Formula, Symmetry, Theory, Average volume per atom [Å³ per atom]
ZrFePdSi2, I-4m2, PET-OMat-S (machine-learned potential), 15